Computed values

At the PBE level, cubic neodymium gallium nitride (Nd3GaN) (space group Pm-3m) (remark: 4f levels left out) shows a calculated band-gap energy of 0.00 eV. At the HSE06 level, tetragonal barium beryllium gallium phosphide (BaBe2GaP3) (space group P42/mmc) shows a calculated band-gap energy of 0.19 eV. According to HSE06, SrGeN2 (space group I-42d) has a calculated band-gap energy of 3.99 eV. At the r²SCANh level, pyrochlore La2Hf2O7 (space group Fd-3m) shows a calculated band-gap energy of 5.74 eV. Experimentally, La2Hf2O7 (Fd-3m) has a band gap of 5.6 eV (film, photoconductivity). At the GW (G0W0@r²SCAN) level, sulvanite-type Cu3TaTe4 (start: r²SCAN) shows a calculated band-gap energy of 1.80 eV. At the HSE06 level, tetragonal potassium silver bromide (KAg2Br3) (space group P-4m2) shows a calculated band-gap energy of 3.03 eV. At the HSE06 level, orthorhombic Cu3Hg2S2Cl3 (space group Imm2) shows a calculated band-gap energy of 1.08 eV. At the HSE06 level, rhombohedral In2Se2S (space group R3m) shows a calculated band-gap energy of 1.60 eV. According to HSE06, Fr2TeAt6 (space group P63mc) has a calculated band-gap energy of 1.53 eV. According to r2SCAN, orthorhombic copper cadmium oxide (CuCdO2) (space group Pmma) has a calculated band-gap energy of 0.86 eV. According to r²SCAN+rVV10, trigonal magnesium zinc phosphide (Mg2ZnP2) (space group P3m1) has a calculated band-gap energy of 1.33 eV. According to r2SCAN, hexagonal niobium platinum boride (Nb5Pt3B) (space group P63/mcm) has a calculated band-gap energy of 0.00 eV. At the PBEsol level, monoclinic Ti-Pd compound TiPd (space group P21/m) shows a calculated band-gap energy of 0.00 eV. At the r²SCAN+rVV10 level, KFeS2 (space group C2/c) shows a calculated band-gap energy of 1.22 eV. In the lab, it shows a band gap of 0.35 eV. At the PBE level, monoclinic NaB2F7 (space group C2/c) (no spin) shows a calculated band-gap energy of 8.08 eV. According to r2SCAN, orthorhombic Sc-Pt-Ga compound ScPtGa4 (space group Cmcm) (no spin) has a calculated band-gap energy of 0.00 eV. According to r²SCAN+U, Sr2CoIrO6 (space group C2/m) has a calculated band-gap energy of 0.00 eV. According to r2SCAN, cubic barium cerium oxide (BaCeO3) (space group Pm-3m) has a calculated band-gap energy of 2.62 eV. When BaCeO3 (Pnma) is measured, the optical gap is 3.1 eV (powder, onset of absorption edge, air-annealed, optical transmission). At the HSE06 level, cubic Ac2MgSiO6 (space group Fm-3m) shows a calculated band-gap energy of 5.59 eV. According to DD-r²SCANH with spin-orbit coupling, orthorhombic strontium calcium fluoride (Sr2CaF6) (space group Immm) has a calculated band-gap energy of 12.39 eV. At the r2SCAN level, Mn2P3 (space group Pcca) (no spin) shows a calculated band-gap energy of 0.00 eV. According to HSE06, monoclinic Li4VO4Cl (space group P21) has a calculated band-gap energy of 5.42 eV. At the HSE06 level, orthorhombic barium calcium silicide (BaCaSi) (space group Pnma) shows a calculated band-gap energy of 0.66 eV. At the HSE06 level, monoclinic barium strontium sulfide (BaSrS4) (space group C2) shows a calculated band-gap energy of 2.58 eV.